DFT results

formula; symmetry; system; functional; remark; substitution energy [eV]
damiaoite (PtIn2); -; ruthenium replacing indium, 1 in 16; r2SCAN meta-GGA; doubtful; 2.04
In3GaAl2As6; Cm; tin replacing indium (site 2 of 3), 1 in 9; r2SCAN+SOC; doubtful: it includes the strain energy of another functional's geometry; 1.41
SrGd2O4; Fd-3m; lead replacing strontium, 1 in 4; r2SCAN meta-GGA; doubtful: it includes the strain energy of another functional's geometry; 3.97
Hf3Zr2TiN6; P-3m1; sulfur replacing nitrogen (site 2 of 3), 1 in 24; DFT (PBEsol); -; 2.69